First-principles data

Within ωB97X-D3(BJ), the formation of VCl3 and SiCl4 from VCl4 and SiCl3 via gas-phase abstraction is found to have a V–Cl bond distance (reacting bond, first reactant) of 2.12 Å, a MBO of the reacting V–Cl bond in reactant 1 of 1.20 and a V partial charge in the first reactant (Hirshfeld scheme) of 0.34 e.
Within ωB97X-D3(BJ), the ligand redistribution VOCl3(g) + SiH(CH3)3(g) → VH(O)Cl2(g) + SiCl(CH3)3(g) is found to have a V–Cl bond distance (reacting bond, first reactant) of 2.12 Å, a MBO of the reacting V–Cl bond in reactant 1 of 1.12, a V partial charge in the first reactant (Hirshfeld scheme) of 0.45 e, a length of the silicon–hydrogen bond that reacts in the second reactant of 1.49 Å, a Mayer bond order in reactant 2 of the Si–H bond involved in the reaction of 0.94 and a q_Hirshfeld(Si) in reactant 2 of 0.36 e.